| Formula | System | Theory | Remark | Segregation energy from the same sort of site in bulk RuAl (negative if bound) (most stable site) [eV] |
|---|---|---|---|---|
| Cl-for-Al substitution at the Σ7 [-111] (321) symmetrical tilt GB of RuAl (CsCl prototype) | solute coverage 1.0 atoms/nm² | r2SCAN | not checked against measurements | -1.09 |